Calculated properties

- rhombohedral ordered In$_{0.5}$Ga$_{0.5}$Sb$_{0.75}$P$_{0.25}$ (R3m, no. 160): PET-MAD-S 1.6 (machine-learned potential) B$_0$ 47 GPa